DFT results

Calculations on tantalum niobium oxide (TaNbO5) in #12 with HSE06@PBE yield a computed direct band gap of 3.720 eV.

Calculations on vacancy-ordered double perovskite Cs2TeCl6 in Fm-3m (+2% biaxial strain in the (001) plane) with GW (G0W0@PBE) yield a computed direct band gap of 4.583 eV.

Calculations on HfZrTiGeO8 in #82 with optB88-vdW yield a computed direct band gap of 3.433 eV.

Calculations on GeO in #36 with rev-vdW-DF2 yield a computed direct band gap of 2.257 eV.

Calculations on strontium zirconium titanium oxide (Sr2ZrTiO6) in #99 with HSE03 yield a computed direct band gap of 3.626 eV.

Calculations on yttrium scandium nitride (YSc2N3) in #71 with PBE0 yield a computed direct band gap of 2.307 eV.

With PBE0@PBE, we obtain for SnSSe in P3m1 (+2.4% uniaxial strain along [1-100]) a computed direct band gap of 2.227 eV.

Calculations on GaAlAsSb in #25 (-3% (001) biaxial strain, out-of-plane dimension fixed) with HSE06@PBE yield a computed direct band gap of 0.999 eV.

When unstrained SnO2 (rutile, P42/mnm) is measured, the band gap is 3.7 eV (0 K). With PBE, we obtain for rutile SnO2 (biaxial ε∥ = +2%, (001) plane) (remark: doubtful: the gap is so narrow that the bands may be crossed or inverted) a computed direct band gap of 0.085 eV.

With PBEsol, we obtain for a sheet of AlCl3 (-2% biaxial strain in its plane) a computed direct band gap of 5.580 eV.

Calculations on scandium indium bismuth oxide (ScInBi2O6) in #146 with WC yield a computed direct band gap of 3.131 eV.

Calculations on ordered Ge0.5Si0.5O2 in #216 (at p = 5 GPa) with r2SCAN yield a computed direct band gap of 5.430 eV.

Calculations on BaHfO2F2 in R3m with PBE yield a computed direct band gap of 4.611 eV.

Calculations on sodium lithium aluminum oxide (NaLiAl2O4) in #7 (biaxial ε∥ = +1%, (100) plane) with PBE yield a computed direct band gap of 4.316 eV.

Calculations on Mg2SnGeO6 in #146 ([1-100] axis strained by +1.6%, remaining dimensions unchanged) with PBEsol yield a computed direct band gap of 3.151 eV.

As measured, NaSbO3 (R-3) has a band gap of 3.6 eV (ilmenite). With r2SCAN, we obtain for brizziite (NaSbO3) a computed direct band gap of 3.581 eV.